First-principles data

With GGA-PBE, we obtain for C3 Ge5 (space group P-43m) (+2% uniaxial strain along [001], other dimensions held) a lowest zone-center optical phonon frequency (negative if imaginary) of 136.0 cm⁻¹.
Calculations on NaYZr2O6 (space group Fm-3m) with MACE-MPA-0 (machine-learned potential) yield a lowest zone-center optical phonon frequency (negative if imaginary) of -306.3 cm⁻¹.
With GGA-PBEsol, we obtain for AlBN2 (space group Cm) (+1.5% uniaxial strain along [010]) an a-axis length of 11.25 Å, a lattice parameter b of 2.707 Å, a cell parameter along the c axis of 4.889 Å, a theoretical density of 3.132 g/cm3, an average nearest-neighbor distance ⟨dNN⟩ of 1.592 Å and a d_min(Al–first shell) of 1.859 Å.
With GGA-PBE, we obtain for Ti3Mo3Al2C4 (space group P-3m1) (remark: doubtful: the average over energy may be far from the value at the Fermi level itself, and can even change the other way) a mean density of states in a window of roughly ±0.4 eV centred on EF of 0.452 states/eV per atom.
With HSE06@PBE, we obtain for α-GeTe (space group R3m) (+1.2% uniaxial strain along [0001]) (remark: doubtful: the step to a band edge, which was taken from another method's bands, may not hold here) a calculated smallest valence-to-conduction band gap at the same k-point of 0.823 eV.
With r²SCAN, we obtain for Al3 Co2 Cu1 W2 (space group Pmmm) a mean density of states in a window of roughly ±0.2 eV centred on EF of 0.737 states/eV per atom.
Calculations on Na1 Pb3 (space group Pm-3m) with MACE-MPA-0 (machine-learned potential) yield a lowest zone-center optical phonon frequency (negative if imaginary) of 46.77 cm⁻¹.
Calculations on In3Sn (space group Cmmm) (-0.75% biaxial strain in the (010) plane) with r²SCAN yield a calculated band gap Eg of 0.00 eV. When unstrained In3Sn (I4/mmm) is measured, the band gap is 0 eV (a metal, no gap).